Calculated properties

Task: estimate the r2SCAN meta-GGA result for IrMn5 in Cmmm, #65.
Answer: K_0 106 GPa

Task: estimate the HSE06 hybrid DFT result for SnBa4H10 in I4/m, #87.
Answer: m_e* 0.77 m_0